Simulation summary

| crystal | symmetry | case | method | remark | result |
|---|---|---|---|---|---|
| Sr2MnZnO2SeS | P3m1 | 2 + 2 superlattice | N12-SX | - | maximum atom-resolved spin moment 4.317 Bohr magnetons; optical transition energy (median) 7.676 eV |
| SnWO4 | I41md | - | DFT-r2SCAN | doubtful: the cells may be in different spin or electronic states, so their differences needn't come from the stated change | real part of the complex refractive index at 589 nm 0.865 |
| orthorhombic CaMgP4Pb2 | P222_1 | superlattice, 2/2 stacking | DFT-HSE06 | - | density ρ 4.396 g/cm^3; ⟨dNN⟩ 2.623 Å; cell parameter a 6.229 Å; b 11.83 Å; unit-cell edge length c 6.179 Å; mean interatomic distance between magnesium and its 4 nearest neighbouring atoms 2.600 Å |
| tetragonal AlNi2 | I4/mcm | - | vdW-DF-C09 | doubtful: it includes the strain energy of another functional's geometry | formation enthalpy -0.18 eV per atom |